DFT results

compound  space group  theory  result
thallium chromium tin oxide TlCr2SnO8  C2/m  r2SCAN+U  states at Fermi level with spin-orbit coupling 0.23 per eV per atom
Fe2Pd8Ag intermetallic  C2/m  r2SCAN meta-GGA  mean Bader basin volume (Fe) 10.5 Å³; mean Bader basin volume (Pd) 15.8 Å³; mean Bader basin volume (Ag) 15.3 Å³
tin molybdenum oxide SnMoO2  P2/c  r2SCAN+U  states at Fermi level with spin-orbit coupling 0.12 per eV per atom
LaRu4P3  P4/mmm  r2SCAN meta-GGA  resistivity times mean free path along worst axis 15.6 ×10⁻¹⁶ Ω m²
calcium ethanedioate (CaC2O4)  Pmna  r2SCAN meta-GGA  elastic constant (C44) 8.1 GPa; elastic constant (C55) 26.7 GPa; elastic constant (C66) 0.7 GPa
Sc4Ru2GaSn intermetallic  R-3m  r2SCAN meta-GGA  reflectance (450 nm) 46 %; reflectance (550 nm) 43 %; reflectance (633 nm) 39 %; reflectance (650 nm) 39 %
BaW3O9  Pmma  r2SCAN+U  log moment slope with log volume 2.03; hydrostatic bulk modulus 184 GPa
CaPdCuAl intermetallic  R3m  r2SCAN meta-GGA  calculated band gap 0.0 eV
Sr2Pt2GaSn3 intermetallic  Cm  r2SCAN meta-GGA  elastic constant (C46) -1.1 GPa
MgCr4Se8  F-43m  r2SCAN + spin-orbit coupling  orbital moments (spins along a, Cr) -0.013 μB
Mg4AgAu5 intermetallic  P4/mmm  r2SCAN meta-GGA  plasma frequency 7.84 eV; rms Fermi velocity 12.5 ×10⁵ m/s; resistivity times mean free path 10.4 ×10⁻¹⁶ Ω m²; lowest plasma frequency 7.66 eV; highest plasma frequency 7.92 eV; resistivity times mean free path along best axis 9.88 ×10⁻¹⁶ Ω m²
In2CrCl2F2  P-1  r2SCAN+U+rVV10  energy of formation -1.7 eV per atom